Calculated properties

We ran HSE06 on near-interface H interstitial in the o-HfO2(100)/a-SiO2 stack (distance to interface 1 = 0.9 Å, in a-SiO2, CN(O) = 1 at q = +1, CN(Si) = 1 at q = -1) (remark: one site in one model; a metastable level; the H stays a proton, with its electrons on the stack's own atoms; this method missed its lab check) and found that its defect charge transition energy (+1/0) above the valence band edge of orthorhombic HfO2 is 5.77 eV, its E_CBM(orthorhombic HfO2) − ε(+1/0) is 0.26 eV, its ε(+1/0) − E_VBM, a-SiO2 is 6.32 eV, its trap level (+1/0) below E_C of a-SiO2 is 1.15 eV, its defect charge transition energy (0/-1) above the valence band edge of orthorhombic HfO2 is 2.25 eV and its E_CBM(orthorhombic HfO2) − ε(0/-1) is 3.78 eV.

When an O vacancy near the o-HfO2(100)/a-Al2O3 interface (site in the amorphous Al2O3 film, 1.0 Å off interface 2, bonds to 2 aluminum and 1 hafnium) is calculated with HSE06 (remark: one site in one model; this method missed its lab check), the defect charge transition energy (+1/0) above the valence band edge of orthorhombic HfO2 is 3.80 eV, the E_CBM(orthorhombic HfO2) − ε(+1/0) is 2.23 eV, the ε(+1/0) − E_VBM, a-Al2O3 is 3.33 eV and the trap level (+1/0) below E_C of a-Al2O3 is 2.10 eV.